Calculated properties

Task: estimate the DFT (PBEsol) result for V_Rh (q = 0) (11-fold site) in Rh₃Si₂ in P3̄m1, No. 164 (under -1% of biaxial strain in the (0001) plane, 30-atom cell, Si-rich).
Answer: formation energy 1.09 eV

Task: estimate the DFT (PBEsol) result for V_S (q = 0) (next to 3 Hg and 1 Zn) in ordered Hg₀.₅Zn₀.₅S in Cm, No. 8 (under +0.5% of biaxial strain in the (10-10) plane (on the ordered crystal's own axes), 32-atom cell, from the pure elements).
Answer: formation energy 0.80 eV

Task: estimate the DFT (PBE) result for a neutral I vacancy in CsMnI3 in P63/mmc (30-atom cell, from the pure elements).
Answer: formation energy 2.33 eV

Task: estimate the MACE-MPA-0 (machine-learned potential) result for Hᵢ (q = 0) in GeHfO₈SiSn in I4̄m2, No. 119 (24-atom cell, from the pure elements).
Answer: formation energy -0.06 eV

Q: What does PET-OMat-S (machine-learned potential) give for Al_Ru (q = 0) in Al₂CoRu in Fm3̄m, No. 225 (32-atom cell, from the pure elements)?
A: The formation energy is 1.05 eV.

Task: estimate the DFT (PBE) result for V_Al (q = 0) (6-fold site) in Al₄Bi₂O₉ in Pbam, No. 55 (30-atom cell, from the pure elements).
Answer: formation energy 11.40 eV

Q: What does DFT (r2SCAN) give for Pᵢ (q = 0) in ordered In₀.₈Ga₀.₂P₀.₆As₀.₄ in Cm, No. 8 (30-atom cell, from the pure elements) (remark: doubtful: it includes the strain energy of another functional's geometry)?
A: The formation energy is 2.28 eV.

Q: What does SevenNet-l3i5+D3(BJ) (machine-learned potential) give for a neutral S interstitial in In2Ga2S3Se in P3m1 (32-atom cell, from the pure elements)?
A: The formation energy is 0.83 eV.

Task: estimate the DFT-LDA result for a neutral Sr vacancy (site 2 of 2) in Sr3ZrTi2O9 in P-3m1 (30-atom cell, from the pure elements).
Answer: formation energy 9.27 eV

Task: estimate the rev-vdW-DF2 result for a neutral W interstitial in WSeTe in Pm (24-atom cell, from the pure elements).
Answer: formation energy 4.74 eV

Task: estimate the DFT (r2SCAN) result for Cᵢ (q = 0) in C₂MoSi in P6₃mc, No. 186 (32-atom cell, from the pure elements) (remark: doubtful: it includes the strain energy of another functional's geometry).
Answer: formation energy 1.89 eV

Q: What does DFT (PBE) give for V_Ba (q = 0) in BaTiO₃ (barium titanate) in Pm, No. 6 (30-atom cell, from the pure elements)?
A: The formation energy is 8.38 eV.

Q: What does DFT (PBEsol) give for V_O (q = 0) (site 4 of 4) in O₈Ta₂Zn₃ in C2/c, No. 15 (26-atom cell, from the pure elements)?
A: The formation energy is 5.10 eV.

Q: What does PET-MAD-S 1.6 (machine-learned potential) give for V_Sn (q = 0) (site 2 of 2) in Ag₃Au₃Sn₂ in P6̄m2, No. 187 (24-atom cell, from the pure elements)?
A: The formation energy is 0.70 eV.

Q: What does PET-MAD-S 1.6 (machine-learned potential) give for a neutral W vacancy (site 1 of 3) in MoW3Te8 in Pm (24-atom cell, from the pure elements) (remark: doubtful: it includes the strain energy of another functional's geometry)?
A: The formation energy is 1.54 eV.

Q: What does DFT (PBE) give for a neutral S vacancy in a sheet of SnSSe (36-atom cell, from the pure elements)?
A: The formation energy is 1.23 eV.

Q: What does DFT (PBE) give for V_P (q = 0) (site 2 of 4) in Al₇As₃P₄ in R3m, No. 160 (42-atom cell, from the pure elements)?
A: The formation energy is 4.10 eV.

Task: estimate the PET-OMat-S (machine-learned potential) result for V_Zn (q = 0) in LaTh₃Zn₂ in Fmm2, No. 42 (24-atom cell, from the pure elements).
Answer: formation energy 1.26 eV

Q: What does DFT (PBE) give for a neutral Hf vacancy (site 1 of 2) in Hf2GeSiO8 in I-4m2 (36-atom cell, from the pure elements) (remark: doubtful: it includes the strain energy of another functional's geometry)?
A: The formation energy is 18.56 eV.

Task: estimate the PBE+D4 result for a neutral Al interstitial in GaAl4As3Sb2 in Cm (30-atom cell, from the pure elements) (remark: doubtful: it includes the strain energy of another functional's geometry).
Answer: formation energy 2.16 eV

Task: estimate the TPSS result for V_Ga (q = 0) in ordered Ga₀.₅Al₀.₅Ni in Fm3̄m, No. 225 (32-atom cell, from the pure elements) (remark: doubtful: it includes the strain energy of another functional's geometry).
Answer: formation energy 2.43 eV

Task: estimate the PBE+D3 result for V_Te (q = 0) (site 2 of 6) in Bi₅SbTe₉ in Cm, No. 8 (30-atom cell, from the pure elements) (remark: doubtful: it includes the strain energy of another functional's geometry).
Answer: formation energy 1.76 eV

Task: estimate the PBE+D3 result for V_Bi (q = 0) (next to 2 Se and 4 Te) in BiSbSeTe₂ in P1, No. 1 (30-atom cell, from the pure elements) (remark: doubtful: it includes the strain energy of another functional's geometry).
Answer: formation energy 2.00 eV

Q: What does DFT-LDA give for Te_Mo (q = 0) (next to 6 Se) in MoSeTe in P6̄m2, No. 187 (24-atom cell, from the pure elements)?
A: The formation energy is 4.53 eV.

Q: What does DFT (PBEsol) give for Hᵢ (q = 0) in sinoite (disilicon dinitride oxide) (40-atom cell, from the pure elements)?
A: The formation energy is 2.43 eV.

Task: estimate the r2SCAN+SOC result for V_Nb (q = 0) in C₃NbTa₂ in P3̄m1, No. 164 (24-atom cell, from the pure elements) (remark: doubtful: it includes the strain energy of another functional's geometry).
Answer: formation energy 4.16 eV

Task: estimate the DFT (r2SCAN) result for Sn_Ge (q = 0) in ordered Sn₀.₅Ge₀.₅O₂ in Cmmm, No. 65 (24-atom cell, from the pure elements) (remark: doubtful: it includes the strain energy of another functional's geometry).
Answer: formation energy -0.06 eV

Q: What does DFT (PBEsol) give for a neutral Ge vacancy in GeSi2N4 in Cc (28-atom cell, from the pure elements)?
A: The formation energy is 8.59 eV.

Q: What does TPSS give for a neutral O vacancy (site 2 of 2) in HfZrGe2O8 in C2 (24-atom cell, from the pure elements) (remark: doubtful: it includes the strain energy of another functional's geometry)?
A: The formation energy is 3.96 eV.

Q: What does SevenNet-l3i5 (machine-learned potential) give for Zr_Ti (q = 0) in ordered Zr₀.₅Ti₀.₅S₂ in P3̄m1, No. 164 (24-atom cell, from the pure elements) (remark: doubtful: it includes the strain energy of another functional's geometry)?
A: The formation energy is -0.48 eV.

Q: What does BLYP give for Biᵢ (q = 0) in Bi₃Sr₄ in I4̄3d, No. 220 (28-atom cell, Sr-rich)?
A: The formation energy is 3.31 eV.

Task: estimate the PBE+D3 result for V_Te (q = 0) (site 2 of 7) in Bi₂Sb₄Se₂Te₇ in P1, No. 1 (30-atom cell, from the pure elements) (remark: doubtful: it includes the strain energy of another functional's geometry).
Answer: formation energy 1.44 eV